Simulation summary

Crystal, System, Theory, Remark, Energy of the conduction valley at K relative to the valley between Γ and K (undoped host) [eV]
"hexagonal MoS₂ (2H, P63/mmc) with 12.5% Nb occupancy of the Mo site (2.3×10²¹ Nb atoms/cm³)", "bulk layered crystal, periodic array of neutral dopants, at the undoped r2SCAN+rVV10 lattice, no spin-orbit coupling", TASK on r²SCAN+rVV10 geometries, not checked against measurements, -0.072